Simulation summary

Calculations on La2Ni3Pd2Au2 in Fmm2 with r2SCAN (remark: doubtful: the cell and its end members may not have kept one structure) yield a formation energy referenced to the Fmmm phases of La2Ni3Pd4 and La2Ni3Au4 of -21.75 meV/atom.

Calculations on Sc4AgZn in P4/mmm with PBEsol yield a ΔEf of -0.19 eV/atom.

With r2SCAN, we obtain for the (0001) facet of Ir2Pt in P-3m1 (13.4 Å film) a ⟨dNN⟩ of 2.707 Å, a vertical distance between the film's topmost and bottommost nuclei of 11.10 Å and a minimum atomic pair distance r_min of 2.677 Å.

With rev-vdW-DF2, we obtain for SbS2 in C2/m a calculated bandgap energy of 1.11 eV.

Calculations on a neutral P vacancy (site 7 of 8) in TaNbMo2P4 in P3m1 (48-atom cell) with PBEsol yield a DOS within ~0.4 eV of EF of 0.478 states/eV per atom.

Calculations on the (110) surface of MoIr in P4/mmm (5.8 Å film) with SCAN+rVV10 yield a DOS within ~0.2 eV of EF of 0.968 states/eV per atom.

Calculations on the (001) facet of BaMgAg in Pnma (17.9 Å film) with PBEsol yield a surface energy σ of 0.61 J m-2.

Calculations on MgRuIn2 in Cmcm with SevenNet-0 (machine-learned potential) yield a shear modulus (VRH average) of 18.95 GPa, an aggregate Young's modulus Y (VRH) of 52.04 GPa, a Voigt-Reuss-Hill Poisson ratio ν_VRH of 0.373, a longitudinal sound velocity vl (polycrystalline) of 3.571 km s⁻¹, a polycrystalline transverse sound velocity of 1.607 km s⁻¹ and a Debye temperature from elastic constants of 198.5 K.

Calculations on a neutral V_Sb center (site 2 of 4) in ordered GaAs0.125Sb0.875 in Amm2 (32-atom cell) with r2SCAN yield a mean outward relaxation of the nearest neighbours around the defect of -0.311 Å and a maximum host-atom displacement of 0.894 Å.

Calculations on a neutral Sc vacancy in CaScIn6 in P4/mmm (32-atom cell) with r2SCAN yield a mean outward relaxation of the nearest neighbours around the defect of -0.062 Å and a maximum host-atom displacement of 0.087 Å.

With SevenNet-0 (machine-learned potential), we obtain for the (010) facet of Fe2CoPt3 in Cmmm (11.4 Å film) a surface energy σ of 1.42 J m-2.

Calculations on a (100)-cut slab of TaGeSb (about 7 Å thick (on the ordered crystal's own axes), with Zr for the outermost Ta) with LDA yield a DOS within ~0.2 eV of EF of 0.528 states/eV per atom.